First-principles data

Task: estimate the ωB97M(2)//PBE0-D3(BJ) result for the gas-phase reaction Al(NEt2)3 + HF → AlF(NEt2)2 + HNEt2 (remark: not checked against measurements).
Answer: ΔrH(298 K) -108.6 kJ mol⁻¹